DFT results

Formula, Symmetry, Case, Theory, Remark, Result, experiment
Cs5Co3O8, I-4, -, r2SCAN+U, -, D_calc 4.75 g/cm^3, -
FeRuO4, I4_1md, -, "PBE, unrelaxed", -, average altermagnetic spin-splitting energy at the PBE level 0.101 eV; maximal altermagnetic spin-splitting energy at the GGA-PBE level 0.65 eV; PBE transport spin polarisation along the most favourable direction 41 %; maximum local magnetic moment (PBE) 3.03 Bohr magnetons, -
ThTe2I2, C2/m, -, HSE06, -, calculated min. direct gap 1.49 eV, -
MgMnO3, R-3, -, r2SCAN+rVV10, -, D_calc 4.43 g/cm^3; signed distance to the hull of all other phases (positive above) -12 meV atom⁻¹; E_coh per atom 5.27 eV/atom, -
V2WRh9, R-3m, -, r2SCAN, -, bulk modulus K 289 GPa, -
YPtSn, P-62m, -, PBE, -, total magnetic moment per atom 0.00 Bohr magnetons per atom, -
perovskite potassium trifluoronickelate, Pm-3m, transition: Néel, r2SCAN linear response, -, Weiss constant θ from linear-response Jij -414 K; spin-wave bandwidth (linear response) 112 meV; spin-wave velocity (linear response) 39.2 km s⁻¹, Curie-Weiss temperature = -851 K (fit above 650 K)
Hf6IrPbBi, P-6, -, r2SCAN, -, V/N 21.8 Å^3/atom, -
CaBr2 (calcium dibromide), C2/c, -, r2SCAN, -, calculated min. direct gap 5.29 eV, -
Li2Ba6Cd2S9, P3m1, -, HSE06, -, calculated min. direct gap 1.65 eV, -
Tl3PaTe4, I-43m, -, r2SCAN+rVV10, -, V/N 35.4 Å^3/atom, -
Ti2IBr3, Pmn2_1, -, r2SCAN+rVV10, -, total magnetic moment per atom 0.00 Bohr magnetons per atom, -
CuCrO4 (copper chromate), I-4, element: Li, derived from the filling of voids (a learned potential's choice of filling), -, Li intercalation capacity 144 mAh/g, -
ZrFeH3, Cmcm, -, PBEsol, the magnetic order is undecided, total magnetic moment per atom 0.00 Bohr magnetons per atom, -
NaNb3O8 (sodium triniobate), Pmmn, -, r2SCAN, -, D_calc 4.18 g/cm^3; signed distance to the hull of all other phases (positive above) 23 meV atom⁻¹; E_coh per atom 6.42 eV/atom, -
NaBiTi2O6 (NBT), R3, -, r2SCAN, -, calculated E_gap 3.09 eV, "Na0.5Bi0.5TiO3 (alloy, R3c): optical gap = 3.03 eV (ceramic, UV-visible)"